Calculated properties

PET-OMat-S (machine-learned potential) gives Cu3Au-type PdAu3 a Debye temperature ΘD from the average sound velocity of 153.0 K. DFT-PBEsol gives In3GaSb4 [P-43m] (remark: doubtful: the k-mesh, or the interpolation on it, may be too coarse) a Debye temperature ΘD from the average sound velocity of 168.1 K. PET-MAD-S 1.6+D3(BJ) (machine-learned potential) gives Ga2AlAsSb2 [Imm2] a Debye temperature ΘD from the average sound velocity of 285.8 K. Stillinger-Weber (force field) gives Cd2TeS [P-4m2] a Debye temperature ΘD from the average sound velocity of 236.2 K.